According to HSE, W3V (space group I4/mmm, #139) has a density of states within about 0.4 eV of the Fermi level of 0.346 states/eV per atom.

At the r²SCAN level, HfNb3Ta2C6 (space group P3m1, #156) (in the Ta2Nb3VC6 lattice) shows a density of states within about 0.4 eV of the Fermi level of 0.296 states/eV per atom.

At the GGA-PBEsol level, AuLiZn6Pt4 (space group I4/mmm, #139) shows a density of states within about 0.4 eV of the Fermi level of 0.222 states/eV per atom, a shear modulus (Hill average) of 58.50 GPa, a Young's modulus (Hill average) of 155.6 GPa, an elastic constant C11 of 224.4 GPa, an elastic constant C12 of 108.8 GPa and an elastic constant C13 of 133.0 GPa.

At the r²SCAN+SOC level, TaNb2N3 (space group P4/mmm) shows a density of states within about 0.4 eV of the Fermi level of 0.647 states/eV per atom.

At the MS2 level, Al2GaZr (space group Fmmm, #69) shows a density of states within about 0.4 eV of the Fermi level of 0.331 states/eV per atom.

At the GGA-PBEsol level, ZnPtRhV (space group I-4m2, #119) (remark: doubtful: it relaxed to a cell whose proportions differ from the given one's by over 8%) shows a density of states within about 0.4 eV of the Fermi level of 0.840 states/eV per atom, a spin polarisation near the Fermi level of 19.77 %, a highest zone-centre vibration of the computed cell of 271.1 cm⁻¹ and a largest spin moment on one atom of 0.246 μB.

At the GGA-PBEsol level, InCdTi10 (space group C2/m, #12) (under uniaxial strain of -1% in the [100] direction) shows a density of states within about 0.4 eV of the Fermi level of 1.326 states/eV per atom, an energy relative to the unstrained cell of 0.357 meV/atom and a uniaxial stress, positive in tension of -0.535 GPa.

At the HSE level, MoW2VSi8 (space group Cmmm, #65) shows a density of states within about 0.4 eV of the Fermi level of 0.206 states/eV per atom.

At the r²SCAN level, V4Ti2CN5 (space group P3m1, #156) shows a density of states within about 0.4 eV of the Fermi level of 0.372 states/eV per atom, a spin polarisation near the Fermi level of 4.41 % and a largest spin moment on one atom of 0.504 μB.

At the HSE12s+SOC level, Sn3Mo4Sc4Ge (space group I4mm, #107) shows a density of states within about 0.4 eV of the Fermi level of 0.600 states/eV per atom.

At the r²SCAN+SOC level, CuGe2Sb2As (space group Cm, #8) shows a density of states within about 0.4 eV of the Fermi level of 0.107 states/eV per atom.

At the vdW-DF-C09 level, Ir (space group Cmcm, #63) shows a density of states within about 0.4 eV of the Fermi level of 1.207 states/eV per atom.

At the AM05+SOC level, TiTaB4 (space group Pmma, #51) (2/2 SL) shows a density of states within about 0.4 eV of the Fermi level of 0.243 states/eV per atom.

According to r²SCAN+SOC, V3Cr2W7 (space group Immm) (+3.6% biaxial strain in the (100) plane, other dimensions held) has a density of states within about 0.4 eV of the Fermi level of 0.549 states/eV per atom.

According to HSE06+D3(BJ), V3TaS4Se4 (space group P3m1, #156) has a density of states within about 0.4 eV of the Fermi level of 0.159 states/eV per atom, a spin polarisation near the Fermi level of 31.40 % and a largest spin moment on one atom of 1.158 μB.

At the GGA-PBEsol level, CuFe3Co (space group P2/m, #10) shows a density of states within about 0.4 eV of the Fermi level of 1.146 states/eV per atom, a spin polarisation near the Fermi level of -14.22 %, a highest zone-centre vibration of the computed cell of 315.6 cm⁻¹, a largest spin moment on one atom of 2.415 μB and an energy of mixing from CoCu4 and CoFe4 in the R-3m structure of 58.01 meV/atom.